Calculated properties

HfZrS4 (P2/m) by PBE+D3(BJ) -> lattice parameter along the a axis 5.735 angstrom, unit-cell edge length b 3.617 angstrom, c-axis length 6.262 angstrom, volumetric mass density 5.087 g cm⁻³, average nearest-neighbour interatomic distance 2.539 angstrom, β (conventional cell) 90.03 deg
CsInZr2O6 (P4/mmm) by DFT (PBE) -> ΔE_f -2.3 eV/atom